Q: What does DFT-r2SCAN give for a neutral Te vacancy (site 3 of 3) in Zn8S3Se2Te3 in Pm (32-atom cell, from the pure elements) (remark: doubtful: it includes the strain energy of another functional's geometry)?
A: The formation energy is 2.87 eV.